Simulation summary

We ran DFT-r2SCAN on AlSc2N [P63/mmc] and found that its total magnetic moment per atom is 0.17 μB/atom.